TASK on r2SCAN geometries run on aluminum-doped CdTe (F-43m) with a dopant concentration of 4.5×10²⁰ atoms/cm³ (3.12% of the cadmium replaced), non-SOC calculation, ordered array of charge-neutral dopants, undoped r2SCAN+rVV10 cell parameters (remark: not checked against measurements) finished: rms electron–defect scattering matrix element of the dopant multiplied by supercell volume Ω, for q = 0.48 Å⁻¹ at 1.21 eV from the conduction band edge = 37 eV Å³
HSE06 on r2SCAN geometries run on tellurium-doped BAs (F-43m) with a dopant concentration of 5.7×10²⁰ atoms/cm³ (1.56% of the arsenic replaced), without spin-orbit coupling, periodic arrangement of neutral dopant atoms, undoped bulk r2SCAN cell dimensions (remark: not checked against measurements) finished: rms electron–defect scattering matrix element of the dopant multiplied by supercell volume Ω, for q = 0.66 Å⁻¹ at 0.01 eV from the conduction band edge = 40 eV Å³
r2SCAN run on InP (F-43m) with Cl on 3.12% of the P sites (6.1×10²⁰ cm⁻³), periodic array of neutral dopants, at the undoped r2SCAN+rVV10 lattice, site symmetry m, no spin-orbit coupling (remark: not checked against measurements; the host is distorted throughout the cell) finished: rms electron–defect scattering matrix element of the dopant multiplied by supercell volume Ω, for q = 0.93 Å⁻¹ at 0.90 eV from the conduction band edge = 84 eV Å³
TASK on r2SCAN geometries run on BAs (F-43m) with 6.25% of the As atoms replaced by Te (2.3×10²¹ cm⁻³), without spin-orbit coupling, periodic arrangement of neutral dopant atoms, undoped bulk r2SCAN cell dimensions (remark: not checked against measurements) finished: rms electron–defect scattering matrix element of the dopant multiplied by supercell volume Ω, for q = 1.31 Å⁻¹ at 0.22 eV from the conduction band edge = 7 eV Å³
HSE06 on r2SCAN geometries run on ZnO (hexagonal, P63mc) with 6.25% Ti occupancy on the Zn site (2.6×10²¹ cm⁻³), periodic array of neutral dopants, undoped r2SCAN lattice, site symmetry m, no SOC (remark: not checked against measurements; another form is close in energy, and other methods may prefer it) finished: rms electron–defect scattering matrix element of the dopant multiplied by supercell volume Ω, for q = 0.60 Å⁻¹ at 1.05 eV from the conduction band edge = 13 eV Å³
LAK on r2SCAN geometries run on Ge-doped InN (P63mc, 2.78% of In sites substituted, 8.9×10²⁰ cm⁻³), without spin-orbit coupling, periodic arrangement of neutral dopant atoms, undoped bulk r2SCAN cell dimensions (remark: not checked against measurements) finished: rms electron–defect scattering matrix element of the dopant multiplied by supercell volume Ω, for q = 0.55 Å⁻¹ at 1.44 eV from the conduction band edge = 38 eV Å³
r2SCAN run on GaN (hexagonal, P63mc) with 2.78% Sc occupancy on the Ga site (1.2×10²¹ cm⁻³), without spin-orbit coupling, periodic arrangement of neutral dopant atoms, undoped bulk r2SCAN cell dimensions (remark: not checked against measurements) finished: rms electron–defect scattering matrix element of the dopant multiplied by supercell volume Ω, for q = 0.61 Å⁻¹ at 1.21 eV from the conduction band edge = 22 eV Å³
LAK on r2SCAN geometries run on CdS:Al (wurtzite, P63mc) with Al_Cd on 6.25% of the Cd sublattice, 1.2×10²¹ cm⁻³, non-SOC calculation, ordered array of charge-neutral dopants, undoped r2SCAN+rVV10 cell parameters (remark: not checked against measurements) finished: rms electron–defect scattering matrix element of the dopant multiplied by supercell volume Ω, for q = 0.47 Å⁻¹ at 0.85 eV from the conduction band edge = 75 eV Å³
HSE06 on r2SCAN+rVV10 geometries run on 2H-phase MoS2 (P63/mmc) with 6.25% substitution of Se for S (dopant density 2.3×10²¹ cm⁻³), bulk layered compound, periodic impurities in the neutral charge state, lattice vectors from r2SCAN+rVV10 before doping, SOC off (remark: not checked against measurements) finished: rms electron–defect scattering matrix element of the dopant multiplied by supercell volume Ω, for q = 1.14 Å⁻¹ at 0.02 eV from the conduction band edge = 6 eV Å³
HSE06 on r2SCAN geometries run on antimony-doped InAs (F-43m) with a dopant concentration of 5.6×10²⁰ atoms/cm³ (3.12% of the arsenic replaced), non-SOC calculation, ordered array of charge-neutral dopants, undoped r2SCAN+rVV10 cell parameters (remark: not checked against measurements) finished: rms electron–defect scattering matrix element of the dopant multiplied by supercell volume Ω, for q = 0.90 Å⁻¹ at 1.27 eV from the conduction band edge = 62 eV Å³
LAK on r2SCAN geometries run on diamond (Fd-3m) with Ge on 1.56% of the C sites (2.8×10²¹ cm⁻³), periodic array of neutral dopants, at the undoped r2SCAN lattice, no spin-orbit coupling (remark: not checked against measurements) finished: rms electron–defect scattering matrix element of the dopant multiplied by supercell volume Ω, for q = 0.88 Å⁻¹ at 0.00 eV from the conduction band edge = 17 eV Å³
HSE06 on r2SCAN geometries run on GaN (hexagonal, P63mc) with 6.25% P occupancy on the N site (2.7×10²¹ cm⁻³), without spin-orbit coupling, periodic arrangement of neutral dopant atoms, undoped bulk r2SCAN cell dimensions (remark: not checked against measurements) finished: rms electron–defect scattering matrix element of the dopant multiplied by supercell volume Ω, for q = 0.61 Å⁻¹ at 1.21 eV from the conduction band edge = 42 eV Å³
r2SCAN on r2SCAN+rVV10 geometries run on F-doped 2H-MoTe2 (P63/mmc) with 2.08% of Te sites substituted (5.4×10²⁰ cm⁻³), 3D bulk layered phase, charge-neutral ordered dopants, undoped r2SCAN+rVV10 cell, dopant site with only a mirror plane (m), no spin-orbit (remark: not checked against measurements; another form is close in energy, and other methods may prefer it) finished: rms electron–defect scattering matrix element of the dopant multiplied by supercell volume Ω, for q = 0.59 Å⁻¹ at 0.02 eV from the conduction band edge = 5 eV Å³
r2SCAN run on La-doped ZnO (P63mc, 1.39% of Zn sites substituted, 5.9×10²⁰ cm⁻³), without spin-orbit coupling, periodic arrangement of neutral dopant atoms, undoped bulk r2SCAN cell dimensions (remark: not checked against measurements) finished: rms electron–defect scattering matrix element of the dopant multiplied by supercell volume Ω, for q = 0.40 Å⁻¹ at 0.54 eV from the conduction band edge = 47 eV Å³
HSE06 on r2SCAN geometries run on tin-doped diamond (Fd-3m, 1.56% of C sites substituted, 2.8×10²¹ cm⁻³), without spin-orbit coupling, periodic arrangement of neutral dopant atoms, undoped bulk r2SCAN cell dimensions (remark: not checked against measurements) finished: rms electron–defect scattering matrix element of the dopant multiplied by supercell volume Ω, for q = 0.88 Å⁻¹ at 0.00 eV from the conduction band edge = 25 eV Å³
LAK on r2SCAN geometries run on InGaZnO4 (R3m) with [W_Ga] = 7.7×10²⁰ cm⁻³ (6.25% of all Ga sites), Ga and Zn in separate layers, periodic neutral dopants, undoped r2SCAN lattice, site symmetry 3m, no SOC (remark: not checked against measurements; another form is close in energy, and other methods may prefer it) finished: rms electron–defect scattering matrix element of the dopant multiplied by supercell volume Ω, for q = 0.60 Å⁻¹ at 1.09 eV from the conduction band edge = 33 eV Å³